Calculated properties

CdSnSe2 in R-3m by GGA-PBEsol -> density 6.63 g/cm³, states at Fermi level 0.08 per eV per atom
CuGaSi2P4 in Pmn2_1 by HSE06 with spin-orbit coupling -> excess of the least direct gap over the band gap by HSE06 with spin-orbit coupling 0.08 eV, narrowing of HSE06's band gap by spin-orbit coupling 0.00 eV